Computed values

| Formula | Space group | Method | Remark | Highest Γ-point phonon frequency [cm-1] |
|---|---|---|---|---|
| CaMg2Cu2 | Cmc21 | PET-OMAD-S (machine-learned potential) | without LO-TO splitting | 283 |
| ScNi₂P₂ | I4/mmm, no. 139 | PET-OMat-S (machine-learned potential) | without LO-TO splitting | 471 |
| LaCu₂GaSn | P4/nmm, no. 129 | PBEsol | without LO-TO splitting | 217 |
| Cd2Zn2S3Se | R3m | SevenNet-0 (machine-learned potential) | without LO-TO splitting | 291 |
| Co₅Cu₂ | R3̄m, no. 166 | PBEsol | without LO-TO splitting | 309 |
| Zn2WMoN4 | P-6m2 | PBEsol | without LO-TO splitting | 725 |
| GaAl₄N₅ | I4̄, no. 82 | PET-OMat-S+D3(BJ) (machine-learned potential) | without LO-TO splitting | 728 |
| Ni₃InAl₂ | P4/mmm, no. 123 | PET-OMat-S (machine-learned potential) | without LO-TO splitting | 342 |
| Ti3MoCo2 | P4/mmm | EAM (force field) | without LO-TO splitting | 267 |
| PdP₂S₆ | C2, no. 5 | PET-MAD-S 1.6+D3(BJ) (machine-learned potential) | without LO-TO splitting | 572 |
| MnRhCoSi | F4̄3m, no. 216 | PBEsol | without LO-TO splitting | 287 |
| TaNbWRu | F-43m | PET-MAD-S 1.6 (machine-learned potential) | without LO-TO splitting | 195 |
| HfZrZn₄ | Immm, no. 71 | PBEsol | without LO-TO splitting | 246 |
| SrLa3Zn2 | P4/mmm | PBEsol | without LO-TO splitting | 123 |
| GaAlS₃ | Pnma, no. 62 | PET-OMat-S (machine-learned potential) | without LO-TO splitting | 421 |
| TiCrIrZn | F4̄3m, no. 216 | r2SCAN | without LO-TO splitting | 276 |
| Nb₄VRu | P4/mmm, no. 123 | PBEsol | without LO-TO splitting | 273 |
| Bi3TeSe3 | P21/m | MACE-MPA-0 (machine-learned potential) | doubtful: it relaxed to a cell whose proportions differ from the given one's by over 8%; without LO-TO splitting | 169 |
| CdZn₄S₄Se | I4̄m2, no. 119 | PET-MAD-S 1.6 (machine-learned potential) | without LO-TO splitting | 318 |
| Hf₂IrAl₃ | P6₃/mmc, no. 194 | PET-OMat-S (machine-learned potential) | without LO-TO splitting | 484 |
| WCo₈ | I4/mmm, no. 139 | PBEsol | without LO-TO splitting | 292 |
| NbVO5 | P21/m | PBEsol | without LO-TO splitting | 976 |
| Pd₃Ni | I4/mmm, no. 139 | PBEsol | without LO-TO splitting | 239 |
| Pd₂InGa | P6₃/mmc, no. 194 | PET-OMAD-S (machine-learned potential) | without LO-TO splitting | 208 |